DFT results

| formula | space group | system | theory | quadrupole coupling constant of ⁶⁷Zn [MHz] | site spin magnetisation (Voronoi-cell integration) [electrons] |
|---|---|---|---|---|---|
| monoclinic ZnGaInO₄ | P2/m | F-Li pair (F(O)–Li(Zn)), Ga and Zn ordered in rows, charge +1, spin 1/2, on the O site with 3 In and 1 Zn at a mean 2.12 Å, about Cs symmetry, nucleus: Zn with 4 O at 1.93 to 1.98 Å, 2.53 Å from the atom with the most spin | DD-PBE0 on HSE06 geometries | -7.54 | 0.009 |